## the Ir adatom on Si-terminated MnP-type IrSi(011), ideal cut, lowest-energy termination
PBEsol + transition-state theory with r2SCAN vibrations results
remark: the same calculation in r2SCAN missed its lab check on pure metals' adatoms; the perfect crystal would probably distort at 0 K; the crystal distorts easily, so it may depend on the cell; may not be converged with the cell's size
log10 of the surface mass-transport diffusivity δD (cm³/s) at 100 °C across [100], stoichiometric crystal: -46.7
log10 of the surface mass-transport diffusivity δD (cm³/s) at 300 °C across [100], stoichiometric crystal: -33.9
log10 of the surface mass-transport diffusivity δD (cm³/s) at 400 °C across [100], stoichiometric crystal: -30.4

## the Si vacancy on Ni/Si-terminated fluorite NiSi2(110), ideal cut
RPBE + transition-state theory with r2SCAN vibrations results
remark: the same calculation in r2SCAN missed its lab check on pure metals' adatoms; which defect holds an off-stoichiometry is unsure; this ideal face wouldn't be stable in equilibrium
log10 of the surface mass-transport diffusivity δD (cm³/s) at 100 °C across [-110], stoichiometric crystal: -34.4
log10 of the surface mass-transport diffusivity δD (cm³/s) at 300 °C across [-110], stoichiometric crystal: -24.9
log10 of the surface mass-transport diffusivity δD (cm³/s) at 400 °C across [-110], stoichiometric crystal: -22.2